Calculations on the D022 Al3Ti(112) / 4 atomic planes of hcp Ru(0001) / D022 Al3Ti(112) junction (listed from the bottom up, matched at 3:13:3 surface cells, strained by up to 2.6%, each crystal's close-packed rows turned from the last one's by 19° then 19°, the two leads twinned) with r²SCAN (remark: an idealized interface) yield an interlayer spacing (between the lower Al3Ti and the Ru) of 2.19 Å, a shortest Al-Ru distance (between the lower Al3Ti and the Ru) of 2.44 Å and a shortest Ti-Ru distance (between the lower Al3Ti and the Ru) of 2.35 Å.

With r²SCAN, we obtain for the W2N (fcc metal with ordered N in half of its octahedral holes)(001) / bcc Mo(110) junction (listed from the bottom up, matched at 3:8 surface cells, strained by up to 2%, each crystal's close-packed rows turned from the last one's by 8°) (remark: an idealized interface; a lower structure may exist) an interlayer spacing (between the lower W2N and the upper Mo) of 2.67 Å, a shortest N-Mo distance (between the lower W2N and the upper Mo) of 3.49 Å and a shortest W-Mo distance (between the lower W2N and the upper Mo) of 2.73 Å.

With r²SCAN, we obtain for the D022 Al3Nb(112) / 4 atomic planes of hcp Ru(0001) / D022 Al3Nb(112) junction (films in order from the bottom, supercell of 3/13/3 surface cells, strained ≤ 2.7% to match, close-packed rows of each film at 19° then 19° to those of the film below, no misorientation between the two leads) (remark: an idealized interface) an interlayer spacing (between the lower Al3Nb and the Ru) of 2.25 Å, a shortest Al-Ru distance (between the lower Al3Nb and the Ru) of 2.46 Å and a shortest Nb-Ru distance (between the lower Al3Nb and the Ru) of 2.46 Å.

With r²SCAN, we obtain for the L12 Al3Sc(111) / C11b WSi2(110) junction (written bottom/top, 4:7 surface unit cells matched, mismatch strain up to 2%, each crystal twisted by 10° from the previous one (close-packed rows)) (remark: an idealized interface) an interlayer spacing (between the lower Al3Sc and the upper WSi2) of 2.38 Å, a shortest Al-Si distance (between the lower Al3Sc and the upper WSi2) of 2.49 Å, a shortest Al-W distance (between the lower Al3Sc and the upper WSi2) of 2.63 Å, a shortest Sc-Si distance (between the lower Al3Sc and the upper WSi2) of 2.60 Å and a shortest Sc-W distance (between the lower Al3Sc and the upper WSi2) of 2.86 Å.